Simulation summary

LiCaAl3N4 (lithium calcium aluminum nitride) (I41/a), element: Ca / r2SCAN, harmonic / root-mean-square displacement of Ca along one axis at 298 K by r2SCAN 0.114 Å